Computed values

| Crystal | Symmetry | Theory | Result |
|---|---|---|---|
| Ir12Zr2Si7 | P-3 | DFT (r2SCAN) | Zr-4d N(EF) per eV per Zr atom 0.12; Ir-5d N(EF) per eV per Ir atom 0.16; Si-3p N(EF) per eV per Si atom 0.050 |
| Cu3MgBa2As4 | P-4m2 | DFT (r2SCAN) | Ba-5d N(EF) per eV per Ba atom 0.061; Cu-3d N(EF) per eV per Cu atom 0.11; As-4s N(EF) per eV per As atom 0.019; As-4p N(EF) per eV per As atom 0.23 |
| GaAu8Si2 | C2/m | DFT (r2SCAN) | Au-5d N(EF) per eV per Au atom 0.077; Ga-4s N(EF) per eV per Ga atom 0.098; Ga-4p N(EF) per eV per Ga atom 0.34; Si-3p N(EF) per eV per Si atom 0.31 |
| Chevrel-phase Mo3Se4 | - | DFT (r2SCAN) | Mo-4d N(EF) per eV per Mo atom 0.75; Se-4p N(EF) per eV per Se atom 0.28 |
| MAX-phase niobium gallium carbide | - | DFT (r2SCAN) | Nb-4d N(EF) per eV per Nb atom 0.74; Ga-4s N(EF) per eV per Ga atom 0.003; Ga-4p N(EF) per eV per Ga atom 0.14; C-2p N(EF) per eV per C atom 0.066 |
| AlInTi4N2 | P-6m2 | DFT (r2SCAN) | Ti-3d N(EF) per eV per Ti atom 0.83; In-5s N(EF) per eV per In atom 0.008; In-5p N(EF) per eV per In atom 0.12; Al-3p N(EF) per eV per Al atom 0.15; N-2p N(EF) per eV per N atom 0.040 |
| CrTi8Ge2 | Immm | DFT (r2SCAN) | Ti-3d N(EF) per eV per Ti atom 0.66; Cr-3d N(EF) per eV per Cr atom 0.32; Ge-4s N(EF) per eV per Ge atom 0.007; Ge-4p N(EF) per eV per Ge atom 0.097 |
| CaMg2In3 | P63/mmc | DFT (r2SCAN) | Ca-3d N(EF) per eV per Ca atom 0.41; In-5s N(EF) per eV per In atom 0.095; In-5p N(EF) per eV per In atom 0.40 |
| Ca3Pd2Zn2 | Pbcm | DFT (r2SCAN) | Ca-3d N(EF) per eV per Ca atom 0.42; Pd-4d N(EF) per eV per Pd atom 0.11; Zn-3d N(EF) per eV per Zn atom 0.007 |
| AuRuV | P4/nmm | DFT (r2SCAN) | V-3d N(EF) per eV per V atom 0.48; Ru-4d N(EF) per eV per Ru atom 0.55; Au-5d N(EF) per eV per Au atom 0.11 |
| AgHf4Si4 | C2/m | DFT (r2SCAN) | Hf-5d N(EF) per eV per Hf atom 0.56; Ag-4d N(EF) per eV per Ag atom 0.083; Si-3p N(EF) per eV per Si atom 0.093 |
| Pt3Nb2Ta | Pmma | DFT (r2SCAN) | Ta-5d N(EF) per eV per Ta atom 0.57; Nb-4d N(EF) per eV per Nb atom 0.52; Pt-5d N(EF) per eV per Pt atom 0.27 |
| ScRhSb | F-43m | DFT (r2SCAN) | Sc-3d N(EF) per eV per Sc atom 0.94; Rh-4d N(EF) per eV per Rh atom 0.74; Sb-5s N(EF) per eV per Sb atom 0.020; Sb-5p N(EF) per eV per Sb atom 0.72 |
| Zr6MnCl15 | Im-3m | r²SCAN+rVV10 | Mn-3d N(EF) per eV per Mn atom 0.006; Zr-4d N(EF) per eV per Zr atom 0.14; Cl-3p N(EF) per eV per Cl atom 0.007 |
| Au2Pt2La5 | Cmce | DFT (r2SCAN) | La-5d N(EF) per eV per La atom 1.16; La-4f N(EF) per eV per La atom 0.13; Pt-5d N(EF) per eV per Pt atom 0.12; Au-5d N(EF) per eV per Au atom 0.070 |
| AlScSi | P-62m | DFT (r2SCAN) | Sc-3d N(EF) per eV per Sc atom 0.66; Al-3p N(EF) per eV per Al atom 0.14; Si-3p N(EF) per eV per Si atom 0.19 |